DFT (PBEsol) predicts that Bi substituting for Nb in Nb3Ir (space group Pm-3n) (1 in 24) has a N(E) within ~0.4 eV of EF of 0.752 states/eV per atom. DFT (PBEsol) gives the point defect Sc(Y) in hexagonal Y3Rh9Sn3Si2 (yttrium rhodium tin silicide) (space group P-62m) (1 in every 6 substituted) a N(E) within ~0.4 eV of EF of 0.298 states/eV per atom. HSEsol predicts that the point defect Si(C) (site 5 of 6) in trigonal HfTaNbC3 (hafnium tantalum niobium carbide) (space group P3m1) (1 in every 24 substituted) has a N(E) within ~0.4 eV of EF of 0.252 states/eV per atom. hybrid DFT (HSE06) gives a neutral Cu vacancy (5-fold site) in Sr2AgCu3Sb4 (space group P-4m2) (30-atom cell) a N(E) within ~0.4 eV of EF of 0.303 states/eV per atom.